{"formula": "Mo3WTe2S2Se4", "sg": "Pm", "case": "2 + 2 superlattice", "xc": "HSE06+D3", "mean distance from S to its 3 nearest neighbours [Å]": 2.401, "mean distance from Te to its 3 nearest neighbours [Å]": 2.681}
{"formula": "TiSnS₄", "sg": "#12", "xc": "r2SCAN+D3(BJ)", "mean distance from S to its 3 nearest neighbours [Å]": 2.501}
{"formula": "ordered PbSnTe₀.₅S₀.₅Se", "sg": "#8", "case": "superlattice period 2 + 2", "xc": "r2SCAN+rVV10", "mean distance from S to its 3 nearest neighbours [Å]": 2.754, "mean distance from Te to its 3 nearest neighbours [Å]": 3.017}
{"formula": "RbScSeS", "sg": "#7", "case": "superlattice period 2 + 2", "xc": "hybrid DFT (HSE06)", "mean distance from S to its 3 nearest neighbours [Å]": 2.618, "mean distance from Se to its 3 nearest neighbours [Å]": 2.746}